Calculated properties

isolated nickel adatom on the (0001) surface of titanium subjected to 3% tensile biaxial strain by PBEsol (remark: the adatom is metastable, as it's lower once it enters or rearranges the surface) => nearest-neighbour distance to Ti at the preferred adsorption site 2.35 Å, height above the topmost atom of the clean surface at the most stable adsorption site 1.59 Å, unsigned Hirshfeld spin moment of the adatom in its ground-state adsorption site 0.01 μB